Formula, Case, Functional, Remark, "Ionization energy shift with respect to the bare film (referenced to the bulk band edge, average of both faces) [eV]"
"freestanding (011)-oriented Hf₀.₅Zr₀.₅O₂ thin film 8 cation layers thick, cut from the ferroelectric orthorhombic Pca2_1 phase", "polar axis c, Hf and Zr in alternate planes, with 1 H2O taken up on each face and 1 × (H⁺ taken off on the positive face and H⁺ added on the negative face) per 37 Å² cell", one-shot HSE06 on r2SCAN+rVV10 orbitals and geometries, not checked against measurements; the bare film is only metastable; sensitive to the arrangement of H, 1.02